According to DFT (r2SCAN), an O atom (bonded to 3 Ga; 2.97 Å from the defect) at an O vacancy (charge +2; the missing O was bonded to 1 In and 2 Ga; nearest metals Ga at 2.1 Å, In at 2.3 Å, Ga at 3.1 Å, Ga at 3.5 Å and In at 3.6 Å) in a-InGaO (In:Ga = 1:5) (remark: such values missed their lab check; a learned potential made the glass) has a ¹⁷O quadrupole coupling C_Q (eQV_zz/h) of 6.33 MHz and an EFG asymmetry parameter η of 0.07.